- Ti₂AlC [R3̄m]: DFT-r2SCAN (remark: without LO-TO splitting) highest phonon wavenumber at q = 0 (without LO–TO splitting) 651 cm⁻¹
- LaCoIrO6 [P312]: r2SCAN+U and HSE06 maximum thickness-shear electromechanical coupling coefficient k² 1.2 %, largest effective transverse piezoelectric coefficient of a clamped film 0.57 C m⁻², maximum energy harvesting figure of merit 2.0 GPa
- Y₂Pt₂In [P4/mbm]: DFT-r2SCAN Drude plasma frequency in the a direction 4.2 eV, c-axis plasma frequency 4.6 eV
- Si2ON2 [Cmc21]: DFT-r2SCAN average phonon frequency of the Si atoms 563 cm⁻¹, average phonon frequency of the O atoms 521 cm⁻¹, average phonon frequency of the N atoms 700 cm⁻¹
- TlAgTeO₃ [Iba2], Ag 3d5/2 core level: DFT-HSE06 core-level binding energy referenced to the VBM 364.01 eV
- Rb₃BP₂ [C2/c]: r2SCAN+rVV10 and r2SCAN hole polaron coupling constant (Froehlich alpha) 5.04, E_b (hole polaron) 117 meV, mean longitudinal optical phonon energy 22 meV
- MgC₂S₂O₆F₆ (Mg(OTf)2) [R3̄]: r2SCAN+rVV10 and r2SCAN Raman shift Δν̃ of the most intense peak 768 cm⁻¹, Raman peak area percent (strongest line) 15, Raman scattering efficiency of the most intense mode 22 ×10⁻⁹ per cm per sr, Raman efficiency summed over all modes 150 ×10⁻⁹ per cm per sr, average ion-clamped dielectric constant 2.11
- TbRu₂CP [Cmcm]: DFT-r2SCAN electron-phonon coupling parameter λ_ep 0.30, relative contribution of the three lowest phonon branches to λ 13 %, superconducting transition temperature neglecting 4f magnetic moments 0.00 K, anisotropic superconducting T_c neglecting 4f magnetic moments 0.00 K, phonon-enhanced Sommerfeld coefficient 4.5 mJ/(K² mol of formula units), electronic density of states N(E_F) for both spin directions 0.30 per eV per atom